hybrid DFT (HSE06) gives a substitutional copper impurity at the zinc site in Ba₃Au₂Zn₂P₄ (space group #164) (1/8 substitution) a ΔE_sub of 0.5 eV.
r²SCAN+D3(BJ)-ATM gives the (110) surface plane of Sn₅Te₆ (space group #12) (12.4 Å thick film) a γ_surf of 0.3 J m-2.
DFT-PBEsol gives a (001) slab of NbNi₂ (slab thickness of about 11 Å, surface indexed in the ordered cell) a mean density of states in a window of roughly ±0.2 eV centred on EF of 0.677 states/eV per atom.
r²SCAN+SOC gives the (101̄0) surface plane of Zr₂TiAl₃ (space group #194) (9.3 Å thick film) (remark: doubtful: it includes the strain energy of another functional's geometry) a γ_surf of 1.7 J m-2.
DFT (LDA) predicts that Lu2SbPO8 (space group P-42m) has a computed Eg of 2.7 eV.
DFT (r2SCAN) predicts that the (10-10) surface of Ti2CoGa3 (space group P63/mmc) (4.3 Å film) has an average distance from each atom to its closest neighbor of 2.528 angstrom, a vertical distance between the film's topmost and bottommost nuclei of 3.148 angstrom and a shortest interatomic distance of 2.486 angstrom.
r²SCAN+D3(BJ) predicts that a neutral scandium-site vacancy in scheelite ScVO₄ (24 atoms per supercell) has a total magnetization of the cell of 3 μ_B and a maximum local spin moment of 0.464 μ_B.
MS-B86bl gives Sr₂Pd₅Au₅ (space group #47) a mean density of states in a window of roughly ±0.4 eV centred on EF of 0.495 states/eV per atom.